Computed values

An O atom (bonded to 4 In; 3.49 Å from the defect) at an O vacancy (charge +2; the missing O was bonded to 2 In and 2 Zn; nearest metals Zn at 2.2 Å, In at 2.5 Å, Zn at 2.6 Å, In at 2.7 Å and Zn at 3.6 Å) in amorphous In-Ga-Zn oxide (In:Ga:Zn = 3:1:1) was studied in LAK on r2SCAN geometries (remark: such values missed their lab check; a learned potential made the glass), where its ¹⁷O quadrupolar coupling constant C_Q equals 3.31 MHz.